Calculations on a pair made of the boron vacancy and carbon substituting for nitrogen in cubic BN (charge state -1, approximately C_3v symmetry) with HSE06 at r2SCAN's lattice yield a mean distance from C to 3 B neighbours (for the defect's C) of 1.556 Å.